{"compound": "CaGa2As2", "space_group": "P2/m", "method": "r2SCAN meta-GGA", "mean Bader charge (Ca) [e]": 1.45, "mean Bader charge (Ga) [e]": 0.52, "mean Bader charge (As) [e]": -1.24}